r2SCAN+U gives MoFe2Sr3O9 (No. 164) an iron electric field gradient (V_zz) of 0.94 ×10²¹ V/m², an asymmetry parameter of the electric field gradient at Fe of 0.00, a molybdenum electric field gradient (V_zz) of 0.52 ×10²¹ V/m², an asymmetry parameter of the electric field gradient at Mo of 0.00, a size of the Mo NMR quadrupolar coupling C_Q of 0.278 MHz and a highest Mo NQR frequency of 0.083 MHz.
r2SCAN+rVV10 gives C7H7Cl2CuNO (No. 2) a nitrogen site moment of 0.05 μ_B, a copper site moment of 0.62 μ_B and an oxygen site moment of 0.05 μ_B.